Calculated properties

## MoO2I2 adsorbed on Mo(110) precovered with 8.9 C per nm², 1.12 nm² cell
rev-vdW-DF2 results
remark: the surface itself rearranges; the layer rearranges into a higher form than its reference, and a lower one may exist; it may split as it lands; the layer has a lower arrangement that the search missed; may include a further rebuilding of the surface
shortest bond from adsorbate Mo to surface Mo: 2.46 Å
shortest bond from adsorbate I to surface Mo: 2.77 Å
shortest bond from adsorbate O to surface Mo: 1.90 Å
longest Mo-I bond length within the adsorbate: 3.05 Å
longest Mo-O bond length within the adsorbate: 1.99 Å